Simulation summary

According to r2SCAN, Mn5Co6Ge (space group P-3m1) has a maximum local magnetic moment of 3.08 Bohr magnetons, a saturation magnetisation μ_0M_s of 1.78 T, an absolute value of the spin polarization at EF of 99 % and a ferromagnetic stabilization energy relative to the lowest competing magnetic order of 11 meV per magnetic atom.

At the r2SCAN level, Zr6FeGa2 (space group P-62m) shows a formation energy of -0.35 eV/atom.